Calculated properties

formula & system & theory & remark & electric quadrupole coupling constant C_Q of the O-17 nucleus [MHz] \\
\hline
amorphous InGaZnO$_{4}$ generated with a cooling rate of 270 K/ps & O atom (bonded to 2 Ga and 1 Zn at 1.84 to 1.99 Å), pristine, quenched model 5 & HSE06 on r²SCAN geometries & such values missed their lab check; a learned potential made the glass & 4.37 \\